amorphous InGaO_x (In/Ga = 2/1), O atom (neighbours In at 2.07 Å (which has 5 O), In at 2.11 Å (7 O), In at 2.27 Å (7 O), In at 2.42 Å (6 O)), non-defective cell, melt-quench realization 5, spectrum broadened by 1 eV, photon energies calibrated using the experimental ZnO peak | LAK with a full core hole on r2SCAN geometries (remark: such values missed their lab check; a learned potential made the glass) | leading-edge position of the O K-edge XAS at σ_abs = 0.25 Mb 531.18 eV | O K-edge XAS centroid (528–548 eV) 538.58 eV | O K-edge NEXAFS peak position (1st of 4) 533.1 eV | energy position of oxygen K-edge XANES peak 2 of 4 536.6 eV | oxygen K-edge NEXAFS peak position (3rd peak out of 4) 538.5 eV | energy position of peak 4 of 4 in the O K-edge X-ray absorption near-edge structure 544.5 eV